Formula  Space group  Theory  Cell volume per atom [Å^3/atom]
half-Heusler HfIrAs  F-43m  r2SCAN+rVV10  19